{"formula": "Pb4Zr2Sb2O13", "sg": "No. 44", "case": "under 9 GPa pressure", "xc": "DFT (PBE)", "effective mass of electrons [m_0]": 0.35}
{"formula": "Ba2Sb2O5", "sg": "P21/c", "case": "+2% biaxial strain in the (001) plane", "xc": "r2SCAN meta-GGA", "effective mass of electrons [m_0]": 0.56}